Computed values

crystal; symmetry; method; electronic specific heat coefficient γ [mJ/(mol K²)]
fluorite-type Ga₂Pt; Fm3̄m; PBEsol with the coupling to phonons; 4.40
Be₃CuMo₂; R3̄m; PBEsol with the coupling to phonons; 8.87
AgPt₂Ra₂; Immm; PBEsol with the coupling to phonons; 5.54
PbZnCa; P6₃mc; PBEsol with the coupling to phonons; 1.13
Sc2OsIr; Fm-3m; PBEsol with the coupling to phonons; 5.23
Sn₂CuSrGe; I4mm; PBEsol with the coupling to phonons; 3.68
C15 Laves phase Pd₂Ba; -; PBEsol with the coupling to phonons; 1.57
TlHf₂C MAX phase; -; PBEsol with the coupling to phonons; 2.55
Tc₂HfSb; Fm3̄m; PBEsol with the coupling to phonons; 6.83
Cs2AgGeBr4Cl2; I4/mmm; PBEsol with the coupling to phonons; 4.87
Sn₂Sr; Imma; PBEsol with the coupling to phonons; 6.25
TiP; P6₃/mmc; PBEsol with the coupling to phonons; 4.96